half-Heusler ZrNiSn (F-43m) by r²SCAN+D4 -> energy of formation -0.76 eV/atom
B2 CsCl, based on the r²SCAN-rVV10 crystal structure by r²SCAN+rVV10 with independent particles and r²SCAN+rVV10's gap, at 589 nm -> refractive index 1.75, birefringence 0.000; vs observed: refractive index = 1.642 (8-coordinated Cs, at 589 nm)